Simulation summary

Q: What does r²SCAN+rVV10 give for Cu4 Se5 W1 [P1̄]?
A: The formation energy is -0.27 eV per atom.

Task: estimate the DFT-r2SCAN result for Al1 C1 N1 W1 [Pnnm].
Answer: theoretical density 10.48 g cm⁻³ and cohesion energy 6.53 eV per atom